Calculated properties

transition-state theory on rev-vdW-DF2//r²SCAN+rVV10 predicts that the reaction [C4H11O3Si]* + Ru(tmm)(CO)3 → [C4H11O3Si]Ru(tmm)(CO)2* + CO (Ru(tmm)(CO)3 = tricarbonyl(trimethylenemethane)ruthenium) at a full inhibitor layer of butyltrihydroxysilane (bound by Si(nBu)(OH)3 → SiC4H11O3* + ½ H2; 5.4 per nm²) on clean (111) surface of copper (1.48 nm² surface unit cell, gas-phase pressure of 10 Pa) (remark: not checked against measurements; from a constrained structure, not a true saddle; the final products' energy is unknown; the reference layer relaxed to a lower form; with estimated vibrations) has a log10 of the net turnover frequency in s⁻¹ at 150 °C, neglecting competing reactions of -74.7, a log10 of the net turnover frequency in s⁻¹ at 250 °C, neglecting competing reactions of -60.6 and a log10 of the net turnover frequency in s⁻¹ at 350 °C, neglecting competing reactions of -51.1.